DFT results

## In2BiAs [I-42d]
HSE06+D3 results
volume: 32 Å^3/atom

## Cr4SiS8 [F-43m]
DFT (r2SCAN) results
volume: 18 Å^3/atom